HSE06 with spin–orbit coupling run on LiYCu2P2 [P-3m1, trigonal], holes finished: Seebeck coefficient at 900 K and a carrier concentration of 1e+18 cm⁻³ = -22 μV/K, Seebeck coefficient at 900 K and a carrier concentration of 1e+19 cm⁻³ = -20 μV/K, Seebeck coefficient at 900 K and a carrier concentration of 1e+20 cm⁻³ = -7 μV/K, Seebeck coefficient at 900 K and a carrier concentration of 1e+21 cm⁻³ = 67 μV/K
HSE06 with spin–orbit coupling run on Cu2ZnGeSe2S2 [Fmm2], electrons finished: Seebeck coefficient at 900 K and a carrier concentration of 1e+18 cm⁻³ = -494 μV/K, Seebeck coefficient at 900 K and a carrier concentration of 1e+19 cm⁻³ = -308 μV/K, Seebeck coefficient at 900 K and a carrier concentration of 1e+20 cm⁻³ = -165 μV/K